crystal & system & theory & remark & result \\
\hline
a bilayer of α-In2Se3 (fourfold side down) on α-In2Se3 (fourfold side up) in AcBbA BcCaB stacking & under a vertical pressure of 8 GPa, sites lettered from the bottom, anions in capitals & LDA & not checked against measurements; a layer's own planes slip at some shifts, so it may keep its form only by symmetry; the stacking is a saddle in r2SCAN+rVV10 once the layers' own planes may shear & E_v vs. top-surface vacuum level -6.621 eV; conduction band minimum relative to the top vacuum level -6.051 eV \\
CH₂NH₂(ads) → CH₂(ads) + NH₂(ads) on Al₃Ta(110) with Al termination & - & optB88-vdW//rev-vdW-DF2 & the same calculation in rev-vdW-DF2 missed its lab check & activation barrier relative to the adsorbed reactant 1.49 eV \\
a-InGaZnO (In:Ga:Zn = 4:2:3) & O atom (neighbours Zn at 1.93 Å (which has 4 O), Zn at 2.06 Å (4 O), Zn at 2.07 Å (4 O), In at 2.18 Å (5 O); 2.58 Å from the defect) at an O vacancy (charge +2; the missing O was bonded to 2 In and 2 Zn; nearest metals In at 2.2 Å, Zn at 2.3 Å, Zn at 2.4 Å, In at 2.5 Å and In at 3.4 Å) & LAK ΔSCF on r2SCAN geometries & not checked against measurements; a learned potential made the glass; without the cell's charged background, about 0.2 eV higher per unit of positive charge & O 1s binding energy relative to the average for oxygen in the defect-free film 0.12 eV \\
gas-phase ion-pair formation e⁻ + ZrCl2(NEt2) → ZrCl2⁻ + NEt2⁺ (rearranged) + e⁻ & - & B2GP-PLYP-D3(BJ)//ωB97X-D3(BJ) & not checked against measurements & 0 K thermochemical threshold energy 7.83 eV \\
gaseous CoOI2 & name: diiodooxocobalt & r2SCAN-D4//ωB97X-D3(BJ) & not checked against measurements; the double hybrid and the other functionals disagree; a ground state's spin is unsure; an electronic state is unsure & vertical IP 8.79 eV \\
an isolated pair of neutral Na and K atoms & lowest electronic state found, relative to the separate atoms & scalar-relativistic ωB97M-V & not checked against measurements & V(r = 0.4 Å) 1007.3 eV; V(r = 0.45 Å) 751.8 eV; V(r = 0.5 Å) 555.3 eV; V(r = 0.6 Å) 314.0 eV; V(r = 0.7 Å) 190.5 eV; V(r = 0.8 Å) 123.7 eV \\
gaseous Mo(NH2)2 & name: diamidomolybdenum & B2GP-PLYP-D3(BJ)//ωB97X-D3(BJ) & not checked against measurements; spin-contaminated & vertical electron affinity (VEA) 0.32 eV; EA_ad 0.42 eV; anion VDE 0.40 eV \\
CHCHCHC on the (0001) surface of ruthenium precovered with 11.8 oxygen atoms per nm² & 1.02 nm² cell & r2SCAN+rVV10//rev-vdW-DF2 & the same calculation in rev-vdW-DF2 missed its lab check on clean surfaces & energy of formation from CH₄(g) and H₂(g) 5.75 eV; change in E_ads with respect to the pristine surface (positive = less strongly bound) 2.39 eV \\
the reaction Rh(cod)(Cp)* → Rh(cyclo[CH2CH2CHCHCH2CHCHCH])(Cp)* + H* on Rh(111) precovered with 5.7 NH per nm² & 1.57 nm² cell, cod: 1,5-cyclooctadiene & optB88-vdW//rev-vdW-DF2 & the same calculation in rev-vdW-DF2 missed its lab check on clean surfaces' barriers; it binds differently on the clean surface & transition-state energy relative to that on the clean surface, both referenced to the gas phase 0.97 eV \\
gaseous Si(iBu)F2 & name: difluoro(isobutyl)silicon & ωB97M-V//ωB97X-D3(BJ) & - & Si 3p contribution to the hole orbital after ionisation without geometry relaxation 41 %; Si 3s contribution to the hole orbital after ionisation without geometry relaxation 21 %; C 2p contribution to the hole orbital after ionisation without geometry relaxation 13 %; F 2p contribution to the hole orbital after ionisation without geometry relaxation 11 %; H 1s contribution to the hole orbital after ionisation without geometry relaxation 5 %; contribution from outside the free atoms' occupied shells to the orbital emptied by vertical ionisation 6 % \\
polar o-ZrO₂ with 6.25% of the cations replaced by Y and 1.56% of the O sites left vacant as compensation & (001) film at +2% biaxial strain, one quasi-random Zr30Y2O63 cell, lowest unconstrained path found for polarization reversal in 32 formula units & HSE06 on r2SCAN+rVV10 geometries & - & calculated E_g (at the transition state) 5.1 eV \\
baddeleyite-type HfO₂ & H–H complex (Hᵢ–Hᵢ), net spin 1 μB at charge +1 and 0 μB at charge 0, in a metastable form at charge +1 & HSE06 & one charge is never the lowest (negative U); one vibration describes it poorly; the host also self-traps holes; from an extrapolated curve; such barriers missed their lab check, and real ones can be far lower & classical activation energy for hole capture at charge 0, from the CC diagram 0.12 eV \\
the aqueous cleavage of the Si-O bond of Si(OH)3-OGe(OH)3 (a cluster model of SiGe's oxide) by water (helped by H3PO4) & 3 further explicit waters, etchant at 1 mol/L, associative path & PBE0-D3(BJ)/SMD//B3LYP-D4 & this method missed its lab check & G(reactant complex) − G(separated reactants) at 25 °C 4.4 kJ mol⁻¹; relative free energy ΔG of the adduct IM1 at 25 °C (separated reactants taken as zero) 57.8 kJ mol⁻¹; Gibbs free energy of TS2 (2 H transfers) relative to the separated reactants at 25 °C 66.0 kJ mol⁻¹; free energy of intermediate 2 (an adduct) with respect to the isolated reactants at 25 °C 64.2 kJ mol⁻¹; ΔG(separated reactants → H-transfer TS3) at 25 °C 62.1 kJ mol⁻¹; Gibbs free energy of the third intermediate (adduct) relative to the separated reactants at 25 °C 62.1 kJ mol⁻¹ \\
CH2NH adsorbed on Si-terminated Mo3Si(110) & - & detailed balance with unit sticking on r2SCAN+rVV10//rev-vdW-DF2 & the same calculation in rev-vdW-DF2 missed its lab check on binding energies & log10 of the thermal desorption rate constant k_des in s⁻¹ at 200 °C -0.2; log10 of the thermal desorption rate constant k_des in s⁻¹ at 300 °C 2.9; log10 of the thermal desorption rate constant k_des in s⁻¹ at 400 °C 5.1 \\
formation of Mn(CO)₅⁻ and neutral Mn(CO)₅ by electron attachment to gas-phase Mn₂(CO)₁₀ & - & PBE0-D3(BJ)//ωB97X-D3(BJ) & not checked against measurements & 0 K thermochemical threshold energy -0.89 eV \\
clean Si(111)-2×2 with adatoms & band of the antisymmetric Si-H stretch of SiH3 bonded to Si (4 modes per cell) at the reacting site after the step Si2H6(g) → SiH3* + SiH3* (at an adatom and the nearest rest atom (bare Si and bare Si)), 1.5 nm² cell & PBEsol & not checked against measurements; the product may have lower forms & per-cell infrared absorption intensity for light polarized normal to the surface 0.1 km/mol \\